We ran PBEsol on Fe6BeGa (P4/mmm, no. 123) and found that its compression modulus is 173 GPa.